Computed values

With r²SCAN+rVV10, we obtain for a C atom (bonded to 3 H and Zn; one of 2 alike) of intact adsorbed ZnMe2 on pristine TiN (100) facet (θ = 0.86 nm⁻²) a shortest C-H bond distance of 1.09 Å, a largest bond length d(C–H) of 1.10 Å, a bond length d(C-Zn) of 1.98 Å and a Δz above the uppermost heavy atom of the adsorbate-free surface of 2.7 Å.

With r²SCAN+rVV10, we obtain for a C atom (bonded to 3 H and Pt; C-Pt 2.03 Å; one of 2 alike) of intact adsorbed Pt(MeCp)Me3 on bare β-Si3N4(0001) (coverage 0.67 per nm²) (remark: the surface is metastable, as it has a lower form; partly dissociated, with a bond stretched by over 18%; at best metastable, as a reacted form is lower) a shortest C-H bond distance of 1.08 Å, a largest bond length d(C–H) of 1.09 Å and a Δz above the uppermost heavy atom of the adsorbate-free surface of 1.8 Å.

Calculations on a C atom (bonded to 3 H and N; one of 4 alike) of intact adsorbed Mo(NtBu)2(NMe2)2 on am-SiO2 with a surface F concentration of 4.1 at./nm² (θ = 0.69 nm⁻²) with r²SCAN+rVV10 (remark: one small patch, and a learned potential made the glass; the surface is metastable, as it has a lower form) yield a shortest C-H bond distance of 1.09 Å, a largest bond length d(C–H) of 1.10 Å, a bond length d(C-N) of 1.45 Å and a Δz above the uppermost heavy atom of the adsorbate-free surface of 0.6 Å.

With r²SCAN+rVV10, we obtain for a C atom (in C9H17N2Zr; bonded to 3 H and N; 1.8 Å above the adsorbate-free surface's top heavy atom; one of 3 alike) of the adsorbed product of the step O-H* + ZrCp(NMe2)3 → O-Zr(C5H5)(NMe2)2* + HNMe2 on hydroxylated (111)-oriented slab of bixbyite In2O3 with 3.4 bridged OH groups per nm² (θ = 0.56 nm⁻²) (remark: the product may have lower forms) a shortest C-H bond distance of 1.09 Å, a largest bond length d(C–H) of 1.10 Å and a bond length d(C-N) of 1.47 Å.

Calculations on a C atom (in a molecule with no bond to the surface; bonded to 3 H and N; one of 2 alike) of intact adsorbed HNMe2 on OH- and H-passivated Si(100)-2×1 (one of each per dimer, OH lining one side of the row and H the other) (θ = 0.85 nm⁻²) with r²SCAN+rVV10 (remark: the surface is metastable, as it has a lower form) yield a shortest C-H bond distance of 1.09 Å, a largest bond length d(C–H) of 1.10 Å, a bond length d(C-N) of 1.46 Å and a Δz above the uppermost heavy atom of the adsorbate-free surface of 1.4 Å.

With r²SCAN+rVV10, we obtain for a C atom (bonded to 3 H and C; 2.8 Å above the adsorbate-free surface's top heavy atom) of intact adsorbed ZnEt2 on bare W(110) (coverage 0.88 per nm²) (remark: at best metastable, as a reacted form is lower) a shortest C-H bond distance of 1.09 Å, a largest bond length d(C–H) of 1.12 Å and a C–C bond length of 1.52 Å.

With r²SCAN+rVV10, we obtain for a C atom (bonded to 2 H, N and C; one of 4 alike) of intact adsorbed SiH2(NEt2)2 on pristine Ir(111) (θ = 0.63 nm⁻²) (remark: at best metastable, as a reacted form is lower) a shortest C-H bond distance of 1.10 Å, a largest bond length d(C–H) of 1.12 Å, a bond length d(C-N) of 1.46 Å, a C–C bond length of 1.51 Å and a Δz above the uppermost heavy atom of the adsorbate-free surface of 3.4 Å.

Calculations on a C atom (in C2H6ClSi; bonded to 3 H and Si; C-Si 1.88 Å) of reacted SiMe2Cl2 (split into C2H6ClSi (on O) and Cl (on Al)) on clean α-Al2O3(0001) slab (θ = 0.73 nm⁻²) with r²SCAN+rVV10 (remark: other products may be lower) yield a shortest C-H bond distance of 1.09 Å, a largest bond length d(C–H) of 1.11 Å and a Δz above the uppermost heavy atom of the adsorbate-free surface of 2.4 Å.